HfMoCo5Zn2Sn (C2/m) by DFT-r2SCAN -> magnetic moment 0.00 μB per atom
Co2IrSn (P3m1) by DFT-r2SCAN (remark: the magnetic order is undecided) -> magnetic moment 0.97 μB per atom